[r2SCAN+rVV10] R-3m PtCoO2(0001) on Pca21 ZrO2(210) (remark: this method failed a lab check: work of separation): interfacial work of separation = 2.75 J m⁻²
[r2SCAN+rVV10] Pnma NiSi(011) on Pmn21 Cu2HgSiS4(010), fit 2 (remark: this method failed a lab check: work of separation): interfacial work of separation = 1.05 J m⁻²
[r2SCAN+rVV10] F-43m ZnSe(110) on R-3m RbHoO2(10-11): interfacial work of separation = 0.764 J m⁻², minimum interfacial distance = 1.87 angstrom, interface dipole barrier = 2.85 eV
[r2SCAN+rVV10 with HSE06 band edges] monolayer CdBr2 stacked on monolayer SnS: electron barrier from SnS into CdBr2 = -0.599 eV
[r2SCAN+rVV10] Pnma TlAgTe(001) on R-3m Ba3V2O8(0001): interfacial work of separation = 0.464 J m⁻², minimum interfacial distance = 2.50 angstrom, interface dipole barrier = 1.88 eV
[r2SCAN+rVV10] monolayer MoxW1−xS2 (x = 0.25) stacked on monolayer ZrS2: binding energy per unit area = 15.8 meV/Å^2, interlayer separation = 3.30 angstrom, interfacial dipole step ΔV = -0.0715 eV
[r2SCAN+rVV10 with HSE06 band edges] rhombohedral CaMgC2O6(10-14)/tetragonal KAlF4(001) heterojunction: hole barrier from CaMgC2O6 into KAlF4 = 0.309 eV, electron barrier from KAlF4 into CaMgC2O6 = -2.19 eV
[r2SCAN+rVV10] wurtzite-derived Mg2PN3(100) on a cubic CaO(100) substrate: interfacial work of separation = 0.711 J m⁻², minimum interfacial distance = 2.09 angstrom, interface dipole barrier = 0.585 eV
[r2SCAN+rVV10] monolayer arsenene on MoSi2(110): unrelaxed interfacial cleavage energy = 1.36 J m⁻², interface distance d = 2.48 angstrom, WF of the contact = 4.21 eV, vacuum level with the sheet relative to that without it = 0.185 eV
[r2SCAN+rVV10] cubic LaTe(100) on a cubic CsPbCl3(100) substrate (remark: this method failed a lab check: work of separation): interfacial work of separation = 0.601 J m⁻²
[r2SCAN+rVV10] interface between W(110) and HfO2(001) (baddeleyite structure): interface spacing = 1.47 angstrom
[r2SCAN+rVV10 with HSE06 band edges] cubic BeS(110)/orthorhombic Si2CN4(100) heterojunction: hole barrier from BeS into Si2CN4 = 0.449 eV, electron barrier from Si2CN4 into BeS = -1.24 eV
[r2SCAN+rVV10 with HSE06 band edges] delafossite PtCoO2(0001)/rhombohedral Ba3As2O8(0001) Schottky contact (remark: this method failed a lab check: a barrier's change between two metals on one substrate): n-type Schottky barrier = 0.734 eV, p-type Schottky barrier = 5.54 eV
[r2SCAN+rVV10] P212121 KAs(001) on Pm-3m TlCl(110): interfacial work of separation = 0.504 J m⁻², minimum interfacial distance = 2.95 angstrom, interface dipole barrier = -1.91 eV
[r2SCAN+rVV10 with HSE06 band edges] pyrochlore-type La2Zr2O7(110)/cubic ZnTe(110) heterojunction: hole barrier from La2Zr2O7 into ZnTe = -2.31 eV, electron barrier from ZnTe into La2Zr2O7 = 1.20 eV
[r2SCAN+rVV10] face-centered cubic Pt(100) on a cubic CaS(100) substrate (remark: this method failed a lab check: work of separation): interfacial work of separation = 1.76 J m⁻²